Task: estimate the G0W0+BSE result for C3H5NTe2 in P-1.
Answer: electron–hole binding energy of the lowest direct excitonic state 1.178 eV, excitation energy of the lowest-lying bright excitonic state 3.323 eV and n_BSE(589 nm) 2.094

Q: What does HSE06+BSE give for Cs2SiH6 in Fm-3m?
A: The electron–hole binding energy of the lowest direct excitonic state is 0.775 eV and the n_BSE(589 nm) is 1.948.

In the lab, unstrained RbBr (Fm-3m) shows a refractive index of 1.523 (extrapolated to infinite wavelength).
Q: What does HSE06+BSE give for rubidium bromide in R3m (cell parameters taken from RbCl)?
A: The electron–hole binding energy of the lowest direct excitonic state is 0.713 eV, the excitation energy of the lowest-lying bright excitonic state is 4.870 eV and the n_BSE(589 nm) is 1.813.

Task: estimate the HSE06+BSE result for LaLu2TaO7 in Cmcm ((001)-plane biaxial strain: +1.5%) (remark: doubtful).
Answer: electron–hole binding energy of the lowest direct excitonic state 0.626 eV

Task: estimate the G0W0+BSE result for Tl2RbAsF6 in Fm-3m.
Answer: electron–hole binding energy of the lowest direct excitonic state 1.121 eV, excitation energy of the lowest-lying bright excitonic state 3.417 eV, E_onset (α = 10 μm⁻¹) 3.290 eV, reflectance at 589 nm 8.671 % and real refractive index (589 nm) 1.835

When MgTiO3 (geikielite (hexagonal), R-3) is measured, the refractive index is 2.19 (mean index).
Q: What does HSE06+BSE give for LiNbO3-type MgTiO3 in R3c?
A: The electron–hole binding energy of the lowest direct excitonic state is 0.889 eV, the excitation energy of the lowest-lying bright excitonic state is 4.546 eV and the n_BSE(589 nm) is 2.273.

Task: estimate the HSE06+BSE result for Li5HCl4 in I4/mmm (+2% [110] uniaxial strain, lateral dimensions fixed).
Answer: electron–hole binding energy of the lowest direct excitonic state 1.150 eV, excitation energy of the lowest-lying bright excitonic state 4.677 eV and n_BSE(589 nm) 1.904

Q: What does HSE06+BSE give for Ba2SrUO6 in Fm-3m (remark: doubtful)?
A: The electron–hole binding energy of the lowest direct excitonic state is 1.772 eV.

Q: What does HSE06+BSE give for hafnium germanate in I-4m2?
A: The electron–hole binding energy of the lowest direct excitonic state is 0.559 eV, the excitation energy of the lowest-lying bright excitonic state is 4.646 eV and the n_BSE(589 nm) is 2.083.

Q: What does HSE06+BSE give for monoclinic fergusonite lutetium orthoniobate (+1% strain applied along the [010] axis) (remark: doubtful)?
A: The electron–hole binding energy of the lowest direct excitonic state is 0.830 eV and the n_BSE(589 nm) is 2.235.

Q: What does HSE06+BSE give for Cs3TaO4 in Imm2?
A: The electron–hole binding energy of the lowest direct excitonic state is 0.808 eV and the n_BSE(589 nm) is 1.798.

Q: What does HSE06+BSE give for AuGaS2 in P42/m?
A: The electron–hole binding energy of the lowest direct excitonic state is 0.852 eV, the excitation energy of the lowest-lying bright excitonic state is 3.692 eV and the n_BSE(589 nm) is 2.244.